LuCuS2 in Pnma, (011) surface by r2SCAN meta-GGA (remark: perhaps lowered by a distortion) -> surface energy σ 0.60 J m⁻²
PdHfTi2S6 in R-3, (0001) surface by r2SCAN meta-GGA -> E_ads(F) from r2SCAN 0.84 eV